Computed values

Calculations on Cu2CoIrS4 (Pm, no. 6) with PBEsol yield an enthalpy of formation of -0.32 eV per atom.